First-principles data

| Formula | Symmetry | Functional | Mean electron mass [m_e] |
|---|---|---|---|
| Cd₂Zn₃S₃Te₂ | R3m, no. 160 | HSE06 hybrid DFT | 0.15 |